Calculations on ScAgBi2 [P4/nmm] with r2SCAN+rVV10 yield a NN Ag–Bi separation of 2.95 angstrom, a smallest bismuth–bismuth separation d_min of 3.10 angstrom and a NN Sc–Bi separation of 3.17 angstrom.
Calculations on Zr4Ni intermetallic [C2/m, #12] with r2SCAN yield an ωp of 3.11 eV, a √⟨v_F²⟩ of 2.75 ×10⁵ m/s, a product of resistivity and mean free path of 15.0 ×10⁻¹⁶ Ω m², a minimum plasma frequency of 2.57 eV, a maximum plasma energy ħω_p of 3.39 eV and a product of bulk resistivity and mean free path (ρ0λ) along the optimal axis of 12.1 ×10⁻¹⁶ Ω m².